Simulation summary

| Crystal | Space group | System | Functional | Remark | E_surf [J m⁻²] |
|---|---|---|---|---|---|
| (100)-oriented tetragonal CaAu4Cd2 surface | I4/mmm, tetragonal | film thickness 7.1 Å | HSE12 | doubtful: it includes the strain energy of another functional's geometry | 0.96 |